Computed values

Calculations on LaCo2B2 (lanthanum cobalt boride) [#139] with DFT (PBEsol) yield a DOS near EF (about ±0.2 eV) of 0.439 states/eV per atom.
Calculations on a (100) slab of PdCuIn4 intermetallic [#97] (13.2 Å thick) with hybrid DFT (HSE06) yield a DOS near EF (about ±0.2 eV) of 0.381 states/eV per atom.
With rev-vdW-DF2, we obtain for a (010) slab of SrCa2In2Ge (strontium calcium indium germanide) [#63] (11.7 Å thick) a DOS near EF (about ±0.2 eV) of 0.468 states/eV per atom.
Calculations on the (11-20) surface of Ag2GaAl4 [R-3m] (7.5 Å film) with DFT (r2SCAN) (remark: doubtful) yield a DOS near EF (about ±0.2 eV) of 0.298 states/eV per atom.
With AM05, we obtain for a (110) film of Fe4CoAl (about 8 Å thick, with In for the outermost Al) a DOS near EF (about ±0.2 eV) of 0.844 states/eV per atom, a spin polarisation in the vicinity of the Fermi level of -40.45 % and a highest spin moment of any atom of 2.706 μB.
With DFT (r2SCAN), we obtain for a (110) slab of V4Mo5 intermetallic [#12] (14.9 Å thick) a DOS near EF (about ±0.2 eV) of 0.785 states/eV per atom.
With DFT (LDA), we obtain for a sheet of VSn2Se6 [C2/m] (2 layers) a DOS near EF (about ±0.2 eV) of 0.516 states/eV per atom, a spin polarisation in the vicinity of the Fermi level of 57.71 % and a highest spin moment of any atom of 0.936 μB.
Calculations on a (111) slab of Fe [#225] (7.9 Å thick) with DFT (r2SCAN) yield a DOS near EF (about ±0.2 eV) of 0.991 states/eV per atom and a spin polarisation in the vicinity of the Fermi level of -68.45 %.